First-principles data

With optB86b-vdW, we obtain for orthorhombic B6 C8 Li1 N6 (Pmm2) a mass density of 2.33 g cm⁻³, an energy above the lowest-energy combination of other phases of 22 meV atom⁻¹ and a N(EF) of 0.06 per eV per atom.

With r2SCAN, we obtain for hexagonal Ga1 Mg3 O2 (P6_3/mmc) a mass density of 3.95 g cm⁻³, an energy above the lowest-energy combination of other phases of 121 meV atom⁻¹, a cohesive energy of 4.19 eV/atom and a N(EF) of 0.10 per eV per atom.

Calculations on hexagonal Gd1 Nb3 O6 (P6_322) with r2SCAN yield a mass density of 6.80 g cm⁻³, an energy above the lowest-energy combination of other phases of -26 meV atom⁻¹ and a cohesive energy of 7.00 eV/atom.

With r2SCAN, we obtain for zircon-type YAsO4 (I41/amd) a mass density of 4.81 g cm⁻³, an energy above the lowest-energy combination of other phases of -191 meV atom⁻¹ and a cohesive energy of 5.68 eV/atom. Measurements on YAsO4 (I41/amd) find a density of 4.866 g/cm³ (chernovite, single crystal, calculated from X-ray cell).